DFT results

compound  symmetry  system  functional  remark  result
monoclinic HfO2  P21/c  Ca on Hf's site next to Ta on Hf's site  r2SCAN  -  lowest calculated energy vs. the NN pair (charge -1, separation 4.54 Å) 0.28 eV
diamond-cubic Ge  Fd-3m  Bi on Ge's site next to In on Ge's site  r2SCAN  -  lowest calculated energy vs. the NN pair (charge 0, separation 4.01 Å) 0.18 eV; lowest calculated energy vs. the NN pair (charge 0, separation 4.71 Å) 0.17 eV; lowest calculated energy vs. the NN pair (charge 0, separation 5.68 Å) 0.23 eV
4H-silicon carbide  -  Cl<sub>C</sub>–Mg<sub>Si</sub> pair  r2SCAN  -  lowest calculated energy vs. the NN pair (charge +1, separation 3.61 Å) 1.42 eV
2H-tungsten disulfide  P6<sub>3</sub>/mmc, hexagonal  Nb<sub>W</sub>–V<sub>S</sub> pair  r2SCAN  -  lowest calculated energy vs. the NN pair (charge -1, separation 3.96 Å) 0.04 eV; lowest calculated energy vs. the NN pair (charge -1, separation 4.6 Å) 0.08 eV; lowest calculated energy vs. the NN pair (charge -1, separation 5.06 Å) 0.03 eV
ordered Hf<sub>0.5</sub>Zr<sub>0.5</sub>O<sub>2</sub>  Pc, monoclinic  F<sub>O</sub>–Sr<sub>Hf</sub> pair, an ordered alloy  r2SCAN  -  lowest calculated energy vs. the NN pair (charge -1, separation 3.55 Å) 0.45 eV; lowest calculated energy vs. the NN pair (charge -1, separation 3.74 Å) 0.44 eV; lowest calculated energy vs. the NN pair (charge -1, separation 4.45 Å) 0.42 eV; lowest calculated energy vs. the NN pair (charge -1, separation 4.74 Å) 0.43 eV; lowest calculated energy vs. the NN pair (charge -1, separation 4.77 Å) 0.49 eV; lowest calculated energy vs. the NN pair (charge -1, separation 4.81 Å) 0.38 eV
alpha-tin monoxide  -  K<sub>Sn</sub>–V<sub>O</sub> pair  r2SCAN  -  lowest calculated energy vs. the NN pair (charge +1, separation 4.24 Å) 0.38 eV; lowest calculated energy vs. the NN pair (charge +1, separation 4.41 Å) 0.01 eV
zinc-blende gallium arsenide  -  Mg<sub>Ga</sub>–Sn<sub>Ga</sub> pair  r2SCAN  -  lowest calculated energy vs. the NN pair (charge 0, separation 5.67 Å) 0.06 eV
β-gallium oxide  -  Ge<sub>Ga</sub>–Sn<sub>Ga</sub> pair  r2SCAN  -  lowest calculated energy vs. the NN pair (charge +2, separation 4.47 Å) -0.11 eV
monoclinic zirconia  P2<sub>1</sub>/c, monoclinic  Ca<sub>Zr</sub>–Hf<sub>Zr</sub> pair  r2SCAN  -  lowest calculated energy vs. the NN pair (charge -2, separation 4.56 Å) 0.01 eV
diamond cubic silicon  Fd-3m, cubic  Sb<sub>Si</sub>–Zn<sub>Si</sub> pair  r2SCAN  -  lowest calculated energy vs. the NN pair (charge -1, separation 3.85 Å) 0.52 eV; lowest calculated energy vs. the NN pair (charge -1, separation 4.52 Å) 0.59 eV; lowest calculated energy vs. the NN pair (charge -1, separation 5.45 Å) 0.69 eV
wurtzite gallium nitride  -  As<sub>N</sub>–Be<sub>Ga</sub> pair  r2SCAN  As_N–Be_Ga can rearrange into a lower defect  lowest calculated energy vs. the NN pair (charge -1, separation 3.23 Å) 0.65 eV; lowest calculated energy vs. the NN pair (charge -1, separation 3.73 Å) 0.52 eV; lowest calculated energy vs. the NN pair (charge -1, separation 3.74 Å) 0.48 eV; lowest calculated energy vs. the NN pair (charge -1, separation 4.54 Å) 0.35 eV
cubic scandium oxide  Ia-3, cubic  F<sub>O</sub>–Zr<sub>Sc</sub> pair  r2SCAN  -  lowest calculated energy vs. the NN pair (charge +2, separation 4.65 Å) -0.30 eV; lowest calculated energy vs. the NN pair (charge +2, separation 4.8 Å) -0.25 eV
molybdenite (molybdenum disulfide)  P6<sub>3</sub>/mmc, hexagonal  O<sub>S</sub>–P<sub>S</sub> pair  r2SCAN  -  lowest calculated energy vs. the NN pair (charge -1, separation 4.44 Å) -0.06 eV; lowest calculated energy vs. the NN pair (charge -1, separation 4.77 Å) -0.01 eV
wurtzite zinc oxide  P6<sub>3</sub>mc, hexagonal  Li<sub>Zn</sub>–Si<sub>Zn</sub> pair  r2SCAN  -  lowest calculated energy vs. the NN pair (charge +1, separation 4.56 Å) 0.33 eV
wurtzite aluminum nitride  P6<sub>3</sub>mc, hexagonal  Be<sub>Al</sub>–Li<sub>Al</sub> pair  r2SCAN  -  lowest calculated energy vs. the NN pair (charge -3, separation 4.37 Å) -0.40 eV
hafnon (hafnium silicate)  -  F<sub>O</sub>–Y<sub>Hf</sub> pair  r2SCAN  -  lowest calculated energy vs. the NN pair (charge 0, separation 4.04 Å) 0.37 eV; lowest calculated energy vs. the NN pair (charge 0, separation 4.24 Å) 0.29 eV; lowest calculated energy vs. the NN pair (charge 0, separation 4.35 Å) 0.34 eV; lowest calculated energy vs. the NN pair (charge 0, separation 4.53 Å) 0.21 eV; lowest calculated energy vs. the NN pair (charge 0, separation 4.89 Å) 0.32 eV
low quartz (silica)  -  As<sub>Si</sub>–N<sub>O</sub> pair  r2SCAN  -  lowest calculated energy vs. the NN pair (charge 0, separation 3.53 Å) 1.66 eV; lowest calculated energy vs. the NN pair (charge 0, separation 3.62 Å) 1.90 eV
zinc-blende SiGe  F-43m  C on Si's site next to Sn on Ge's site, an ordered alloy  r2SCAN  C_Si–Sn_Ge(0) can rearrange into a lower defect  lowest calculated energy vs. the NN pair (charge 0, separation 4.6 Å) 0.40 eV
IGZO  P2/m, monoclinic  Al<sub>Zn</sub>–Mg<sub>Zn</sub> pair, an ordered alloy  r2SCAN  -  lowest calculated energy vs. the NN pair (charge +1, separation 4.61 Å) 0.02 eV; lowest calculated energy vs. the NN pair (charge +1, separation 4.68 Å) 0.02 eV
cubic Y2O3  Ia-3  Al on Y's site next to Zr on Y's site  r2SCAN  -  lowest calculated energy vs. the NN pair (charge +1, separation 5.31 Å) 0.18 eV; lowest calculated energy vs. the NN pair (charge +1, separation 5.35 Å) 0.13 eV
α-alumina  -  Ca<sub>Al</sub>–Mg<sub>Al</sub> pair  r2SCAN  -  lowest calculated energy vs. the NN pair (charge -2, separation 3.85 Å) -0.25 eV
bixbyite indium oxide  -  F<sub>O</sub>–F<sub>O</sub> pair  r2SCAN  -  lowest calculated energy vs. the NN pair (charge +2, separation 4.13 Å) 0.12 eV; lowest calculated energy vs. the NN pair (charge +2, separation 4.33 Å) 0.04 eV; lowest calculated energy vs. the NN pair (charge +2, separation 4.37 Å) 0.07 eV; lowest calculated energy vs. the NN pair (charge +2, separation 4.5 Å) -0.03 eV; lowest calculated energy vs. the NN pair (charge +2, separation 4.54 Å) -0.04 eV; lowest calculated energy vs. the NN pair (charge +2, separation 4.64 Å) -0.10 eV
zinc-blende gallium phosphide  F-43m, cubic  Cd<sub>Ga</sub>–V<sub>Ga</sub> pair  r2SCAN  Cd_Ga–v_Ga can rearrange into a lower defect  lowest calculated energy vs. the NN pair (charge -4, separation 5.45 Å) -0.25 eV
zinc-blende indium phosphide  F-43m, cubic  Mg<sub>In</sub>–Zn<sub>In</sub> pair  r2SCAN  -  lowest calculated energy vs. the NN pair (charge -2, separation 5.91 Å) -0.09 eV